First-principles data

GeC₇ (space group P-43m), +1% biaxial strain in the (001) plane by r2SCAN → CBM effective mass 0.40 mₑ
PbSnS2, sheet, -0.75% biaxial strain in its plane by PBE → CBM effective mass 0.19 mₑ
CuZnO₂ (space group F-43m) by SevenNet-0 (machine-learned potential) → B_0 128 GPa
HfZrCN (space group P3m1), -1.2% uniaxial strain along [1-100] by PET-OMat-S (machine-learned potential) → atomic volume 12 Å^3/atom